With HSE06 hybrid DFT, we obtain for a Zr–N defect pair (Zr_Hf–N_O) in ferroelectric orthorhombic HfO2 (charge 0, spin 1/2, on the O site with 3 Hf at a mean 2.10 Å, about C1 symmetry, nucleus: O with 1 Zr at 2.04 Å and 2 Hf at 2.13 to 2.16 Å, 2.68 Å from the atom with the most spin) (remark: the electron may be partly the host's own) an isotropic part of the ¹⁷O hyperfine tensor of -13.5 MHz, an anisotropic ¹⁷O hyperfine coupling constant b (A∥ = a + 2b) of -7.04 MHz, a ¹⁷O NQCC of 1.74 MHz, an asymmetry parameter of the electric-field-gradient (EFG) tensor of 0.48, an integrated spin magnetization in the atom's Voronoi volume of 0.041 electrons and an atomic s spin population ρ_s (PAW sphere) of 0.002 electrons.
Calculations on a Mg–Ga defect pair (Mg_Al–Ga_Al) in α-Al2O3 (charge +2, spin 3/2, about C1 symmetry, nucleus: O with 4 Al at 1.87 to 2.02 Å, 4.59 Å from the atom with the most spin) with DD-PBE0 on HSE06 geometries yield an isotropic part of the ¹⁷O hyperfine tensor of -6.86 MHz, an anisotropic ¹⁷O hyperfine coupling constant b (A∥ = a + 2b) of -6.52 MHz, a ¹⁷O NQCC of -0.99 MHz and an integrated spin magnetization in the atom's Voronoi volume of 0.108 electrons.